First-principles data

When a 5-atom Pt cluster on Cu(111) (lowest heaped or upright form) is calculated with r2SCAN+rVV10, the shortest Pt-Pt distance within the cluster is 2.62 Å, the shortest distance to a surface Cu atom is 2.45 Å, the net Bader charge on the cluster is -1.13 e, the net Hirshfeld spin moment on the cluster is 0.0 μB and the adhesion energy against the free cluster frozen in this shape (positive if bound) is 10.48 eV.